Calculated properties

Ag2HgGeTe4 (I-42m); r2SCAN+rVV10; mass per unit volume: 6.55 g/cm^3; decomposition energy ΔEd (compound minus competing phases): 12 meV/atom; cohesive energy: 2.73 eV atom⁻¹; total density of states (TDOS) at EF: 0.02 per eV per atom
monoclinic SrCoSc2S6 (Cm); r2SCAN meta-GGA; mass per unit volume: 3.61 g/cm^3; decomposition energy ΔEd (compound minus competing phases): 72 meV/atom; cohesive energy: 4.92 eV atom⁻¹; total density of states (TDOS) at EF: 0.09 per eV per atom
hexagonal CoRh (P63/mmc); r2SCAN meta-GGA; mass per unit volume: 10.64 g/cm^3; cohesive energy: 5.05 eV atom⁻¹; total density of states (TDOS) at EF: 0.783 per eV per atom
monoclinic PrZn3WN5 (P21); r2SCAN meta-GGA; mass per unit volume: 7.22 g/cm^3
tetragonal Ti14SiO30 (P-42m); r2SCAN meta-GGA; mass per unit volume: 3.48 g/cm^3; cohesive energy: 6.72 eV atom⁻¹
tetragonal La2Dy2Mg2InAl (P-4m2); r2SCAN meta-GGA; mass per unit volume: 5.94 g/cm^3; total density of states (TDOS) at EF: 0.667 per eV per atom
Ta5O7 (P4/mmm); r2SCAN+rVV10; mass per unit volume: 11.71 g/cm^3; decomposition energy ΔEd (compound minus competing phases): 58 meV/atom; cohesive energy: 7.67 eV atom⁻¹; total density of states (TDOS) at EF: 0.19 per eV per atom
rhombohedral HfZr5W2Re10 (R3m); r2SCAN meta-GGA; mass per unit volume: 15.08 g/cm^3; decomposition energy ΔEd (compound minus competing phases): 13 meV/atom; cohesive energy: 7.37 eV atom⁻¹; total density of states (TDOS) at EF: 0.96 per eV per atom